Simulation summary

Within rev-vdW-DF2, the band of the torsion of CH3 bonded to three Mo (one mode per cell) at the reacting site before the step Me* → CH2* + H* (earlier: Me is adsorbed alone) on clean Mo(110) surface (lateral cell size 1.1 nm²) (remark: not checked against measurements) is found to have an infrared intensity (per cell, field normal to the surface) of 0.0 km/mol.

Within r2SCAN+rVV10, Mo at the Bi position (Mo_Bi) in BiSbTe₃ (P2/m) (chemically ordered alloy) is found to have a distance from the Mo atom to its nearest neighbour, Te (charge 0) of 2.82 Å and a displacement of the Mo atom from the lattice site (charge 0) of 0.25 Å.